amorphous InGaZnO4 of low density (5.24 g/cm³), H atom (of a hydroxyl; nearest O at 0.984 and 2.06 Å; its O has Ga at 1.96 Å (which has 4 O), Zn at 2.04 Å (5 O), In at 2.52 Å (6 O)) at interstitial H (charge +1; as a hydroxyl; nearest metals Ga at 2.4 Å, Zn at 2.5 Å, In at 2.9 Å, Zn at 2.9 Å and Zn at 3.0 Å) / LAK on r2SCAN geometries (remark: such values missed their lab check, which had only other elements; a learned potential made the glass; includes a lasting rearrangement of the glass) / ²H QCC (C_Q) 0.238 MHz / electric field gradient asymmetry parameter 0.04